## CdSn5Se6 (Cmm2), -0.5% uniaxial strain along [010]
LDA results
density of states within about 0.4 eV of the Fermi level: 0.186 states/eV per atom

## CdGeO2 (P4/nmm)
rev-vdW-DF2 results
computed smallest direct gap: 1.724 eV

## Sr2CaTi3O9 (P4/mmm)
GGA-PBEsol results
volume: 11.7 Å³ per atom

## ScMn6Sn6 (P6/mmm), collinear AFM, moments changing sign from one (0001) plane to the next
optB86b-vdW results
net moment: 0.00 μB per atom

## W2Se3Te (P-3m1), ordering with P-3m1 symmetry, 6% of pairs unlike
PET-OMAD-S+D3(BJ) (machine-learned potential) results
volume: 19.8 Å³ per atom

## InGaNAs (P3m1)
LDA results
density of states within about 0.2 eV of the Fermi level: 0.343 states/eV per atom

## Pb5SSeTe3 (I4mm)
GGA-PBE results
hole mass (harmonic mean over directions): 0.154 m_e

## Mn2SiTeO7 (Cm), -2.4% biaxial strain parallel to (001)
GGA-PBEsol results
volume: 11.4 Å³ per atom

## Li2TaVO6 (R3)
r²SCAN results
computed band gap: 2.66 eV

## Al2PSb (P-4m2)
MACE-MPA-0 (machine-learned potential) results
shear modulus (Hill average): 34.45 GPa
Young's modulus (Hill average): 89.13 GPa
elastic constant C11: 122.0 GPa
elastic constant C12: 38.55 GPa
elastic constant C13: 56.19 GPa
elastic constant C33: 102.2 GPa

## SnGeO2 (Cmc21)
LDA results
volume: 15.3 Å³ per atom

## MgZnSi2O6 (R3), -3.6% uniaxial strain along [11-20]
GGA-PBE results
mean electron mass: 0.40 electron masses